Simulation summary

When the Cu2CdSnSeS3(010) surface (space group Cm, no. 8) (top layer CuS, then CdSnSeS, from the bulk band edges) is calculated with r²SCAN, the ionization potential is 5.58 eV. We ran r2SCAN+U on the Ba6Ni5O15(01-12) surface (space group R32, no. 155) (top layer O, then Ni, from the bulk band edges) and found that its ionization potential is 4.67 eV. When the β-dirubidium oxalate(010) surface (top layer RbO, then C, from the bulk band edges) is calculated with HSE, the ionization potential is 6.03 eV. We ran HSE on the Sr4CaTe5(112) surface (space group I4/mmm, no. 139) (top layer half a layer of CaTe, then SrTe, from the bulk band edges) and found that its ionization potential is 4.90 eV. When the huntite-type lanthanum ferroborate(11-23) surface (top layer O, then 2 O and LaO, from the bulk band edges) is calculated with HSE, the ionization potential is 7.47 eV. When the Ba3SrCa2Te6(512) surface (space group C2/m, no. 12) (top layer Ba2SrCaTe4 (out of Ba3SrCa2Te6), then Ba3SrCa2Te6, from the bulk band edges) is calculated with r2SCAN+rVV10, the ionization potential is 4.54 eV. When the Sc2MoO6(100) surface (space group P42/mnm, no. 136) (top layer O, then 2 O, from the bulk band edges) is calculated with HSE, the ionization potential is 8.49 eV. We ran r2SCAN+U on the AgVP2O7(10-1) surface (space group P21/c, no. 14) (top layer O (out of PO), then O, P (out of PO), O, O, P, 3 O, AgV, AgV, 3 O, P, O, O and PO, from the bulk band edges) and found that its ionization potential is 6.81 eV. When the GaTi2V2Se8(011) surface (space group Imm2, no. 44) (top layer Ga, then Se, from the bulk band edges) is calculated with HSE, the ionization potential is 5.91 eV. When the Ca3C3Cl2(100) surface (space group Cmcm, no. 63) (top layer Ca3C3Cl2, then Ca3C3Cl2, from the bulk band edges) is calculated with r²SCAN, the ionization potential is 3.94 eV. When the (110) face of nickel(II) metaphosphate (NiP2O6) (space group C2/c, no. 15) (top layer Ni, then half a layer of Ni and O, from the bulk band edges) is calculated with r2SCAN+U, the ionization potential is 7.57 eV. When the (112) surface of SrMnF4 (space group I41/a) (ending in F over 2 F, from the bulk band edges) is calculated with r2SCAN+U, the ionization potential is 6.35 eV. When the Sr4SnSe5(110) surface (space group I4, no. 79) (top layer SnSe, then SrSe, from the bulk band edges) is calculated with r2SCAN+rVV10, the ionization potential is 5.31 eV. When the Sr2MnWO6(001) surface (space group P21/c, no. 14) (top layer half a layer of Sr, then O, from the bulk band edges) is calculated with HSE, the ionization potential is 3.63 eV. When the Cd2OSe(101) surface (space group I-42d, no. 122) (top layer half a layer of Cd, then Se, from the bulk band edges) is calculated with HSE, the ionization potential is 6.19 eV. When the K2H7P3O9(010) surface (space group P-1, no. 2) (top layer H, then KH, from the bulk band edges) is calculated with r²SCAN, the ionization potential is 6.66 eV. We ran HSE on the (110) surface of MgTe (space group P42/mnm) (ending in half a plane of Mg2Te2 over Mg, from the bulk band edges) and found that its ionization potential is 6.67 eV. We ran r²SCAN on the (010) face of sodium aurate (NaAuO2) (space group Cmcm, no. 63) (top layer Na, then 2 O, from the bulk band edges) and found that its ionization potential is 3.34 eV. We ran r²SCAN on the (20-1) surface of BaV2O6 (space group C2/m) (ending in O over V, from the bulk band edges) and found that its ionization potential is 8.62 eV. We ran HSE on the SrGe2O5(110) surface (space group P-1, no. 2) (top layer 2 O, then O, from the bulk band edges) and found that its ionization potential is 7.74 eV. When the LiMo2SbO8(001) surface (space group C2/c, no. 15) (top layer half a layer of LiO2, then O, from the bulk band edges) is calculated with r²SCAN, the ionization potential is 7.53 eV. When the (110) surface of Cu2In2Se3S (space group C2) (ending in Cu over Se, from the bulk band edges) is calculated with r²SCAN, the ionization potential is 5.12 eV. When the (100) surface of Mg6MnO8 (space group Fm-3m) (ending in Mg2MnO4 over O, from the bulk band edges) is calculated with r2SCAN+U, the ionization potential is 6.20 eV. We ran HSE on the cubic zirconium(IV) oxide(331) surface (top layer O, then Zr, from the bulk band edges) and found that its ionization potential is 6.85 eV.